Simulation summary

CaRuSi (space group P4/nmm); r²SCAN+rVV10; crystallographic density D_x: 4.74 g/cm^3; cohesive energy per atom: 5.28 eV atom⁻¹; DOS at the Fermi level: 0.34 per eV per atom
CeHf₂O₆ (space group Pmmn); r²SCAN+rVV10; total magnetic moment per atom: 0.00 μB/atom